Computed values

## Rh7Co2 (P-31m)
PBEsol results
remark: not the ground state
transverse acoustic velocity vT in polycrystalline form: 3.574 km s⁻¹
Debye temperature (elastic): 503.8 K

## monoclinic Hf3Ni2SiGe3 (No. 8)
PET-OMat-S (machine-learned potential) results
transverse acoustic velocity vT in polycrystalline form: 2.348 km s⁻¹
Debye temperature (elastic): 311.2 K

## tetragonal CrPd8 (No. 139)
r²SCAN results
remark: not the ground state
transverse acoustic velocity vT in polycrystalline form: 2.058 km s⁻¹
Debye temperature (elastic): 281.5 K

## orthorhombic CuAg3O4 (No. 69)
r²SCAN results
transverse acoustic velocity vT in polycrystalline form: 1.139 km s⁻¹
Debye temperature (elastic): 162.3 K

## HfTiSi2 (C2)
PBEsol results
transverse acoustic velocity vT in polycrystalline form: 3.602 km s⁻¹
Debye temperature (elastic): 475.5 K

## orthorhombic Mn2FePtNi4 (No. 65)
MACE-MPA-0 (machine-learned potential) results
remark: doubtful: it relaxed to a cell whose proportions differ from the given one's by over 8%
transverse acoustic velocity vT in polycrystalline form: 2.781 km s⁻¹
Debye temperature (elastic): 400.0 K

## monoclinic Ag4Hg2Sn2Se3STe4 (No. 8)
PET-OMAD-S (machine-learned potential) results
transverse acoustic velocity vT in polycrystalline form: 1.387 km s⁻¹
Debye temperature (elastic): 150.6 K

## monoclinic SrInClBr2 (No. 11)
PBEsol results
transverse acoustic velocity vT in polycrystalline form: 1.288 km s⁻¹
Debye temperature (elastic): 134.2 K